amorphous oxide of In and Zn in the atomic ratio 1:2, In atom (bonded to 5 O; to 6 O without the defect; 2.32 Å from the defect) at an O vacancy (charge +2; the missing O was bonded to 1 In and 3 Zn; nearest metals Zn at 1.9 Å, Zn at 2.3 Å, In at 2.3 Å, Zn at 2.6 Å and Zn at 2.9 Å) | LAK on r2SCAN geometries (remark: such values missed their lab check, which had only other elements; a learned potential made the glass) | ¹¹⁵In C_Q -147 MHz
amorphous oxide of In and Zn in the atomic ratio 2:1, In atom (bonded to 5 O; 3.95 Å from the defect) at interstitial H (charge -1; as H on metal; nearest metals Zn at 1.7 Å, In at 2.1 Å, In at 3.0 Å, Zn at 3.3 Å and In at 3.9 Å) | r2SCAN (remark: such values missed their lab check, which had only other elements; a learned potential made the glass; usually not the lowest form at this charge) | ¹¹⁵In C_Q 174 MHz | quadrupolar asymmetry 0.72
amorphous oxide of In and Zn in the atomic ratio 1:5, In atom (bonded to 6 O; 2.86 Å from the defect) at interstitial H (charge -1; as a hydroxyl; nearest metals Zn at 2.4 Å, Zn at 2.4 Å, Zn at 2.6 Å, Zn at 2.8 Å and In at 2.9 Å) | LAK on r2SCAN geometries (remark: such values missed their lab check, which had only other elements; a learned potential made the glass; it may ionize in a larger cell; metals trap two of the electrons, and in HSE06 such forms are almost never as stable as charge +1) | ¹¹⁵In C_Q -63 MHz
amorphous oxide of In and Ga in the atomic ratio 3:1, In atom (bonded to 5 O; 3.62 Å from the defect) at interstitial H (charge +1; as a hydroxyl; nearest metals Ga at 2.4 Å, In at 2.6 Å, In at 2.7 Å, In at 2.8 Å and In at 3.1 Å) | HSE06 on r2SCAN geometries (remark: such values missed their lab check, which had only other elements; a learned potential made the glass) | ¹¹⁵In C_Q 317 MHz